Computed values

## HfVO4 (Cmmm), (010) slab, 6.7 Å film
PBE results
remark: doubtful
DOS spin polarization near EF: 100 %